Q: What does PBEsol+SOC give for La2CoCuSi4 (space group Amm2, #38)?
A: The density of states within about 0.2 eV of the Fermi energy is 0.447 states/eV per atom.

Q: What does r2SCAN give for BaSr2Mg3O6 (space group C2) (+1.5% shear strain between [100] and [010])?
A: The electron band mass is 0.42 m0.